PbMnWO6 (lead manganese tungsten oxide) (space group P312), AFM ↑↑↓↓; HSE06 hybrid DFT (remark: doubtful: the k-mesh, or the interpolation on it, may be too coarse); energy relative to the ferromagnetically initialized state: 0.600 meV per Mn atom
InCuSi2O6 (space group R3), biaxially strained by +1% in the (0001) plane; M06-SX; calculated energy band gap: 2.9 eV
CaLiAs (calcium lithium arsenide) (space group P-6m2); r2SCAN meta-GGA; me*: 0.61 mₑ
Ag2SrSeTe (space group P3m1); HSE06 hybrid DFT; me*: 0.15 mₑ